Task: estimate the GGA-PBEsol result for rhombohedral perovskite NiLaO<sub>3</sub>.
Answer: mass density 7.455 g/cm³, average nearest-neighbor distance ⟨d<sub>NN</sub>⟩ 2.021 Å, a 5.413 Å, c lattice constant 12.94 Å and avg. NN distance at the La site (6 neighbors) 2.557 Å
Experiment gives it a density of 7.219 g/cm³ (rhombohedral) and a = 5.452, c = 13.157 Å (rhombohedral perovskite).

Task: estimate the EAM (force field) result for Ni<sub>4</sub>Pt<sub>2</sub>PdCo (Pmmm).
Answer: polycrystalline shear modulus in the Voigt-Reuss-Hill approximation 58.26 GPa, E<sub>VRH</sub> 159.4 GPa, polycrystalline Poisson's ratio ν (Hill average) 0.368, longitudinal wave speed c<sub>L</sub> in a polycrystal 4.548 km s⁻¹, shear sound speed (polycrystalline) 2.079 km s⁻¹ and Debye temperature Θ<sub>D</sub> from the average sound velocity 303.3 K

Task: estimate the PBE+D3(BJ) result for SnSSe (P3m1) (+0.8% biaxial strain in the (0001) plane).
Answer: directional harmonic mean hole mass ⟨1/m<sub>h</sub>*⟩⁻¹ 0.670 m_0, E(ε) − E(0) 1.148 meV/atom and ⟨σ<sub>∥</sub>⟩ (tension positive) 1.042 GPa

Q: What does GGA-PBE give for an atomically thin sheet of ordered NiSe<sub>0.5</sub>Te<sub>0.5</sub> (remark: doubtful)?
A: The work function Φ is 4.94 eV.